Simulation summary

Task: estimate the r2SCAN+rVV10 result for IrV2Se6 (P-1).
Answer: calculated layer gap of one spin 0.29 eV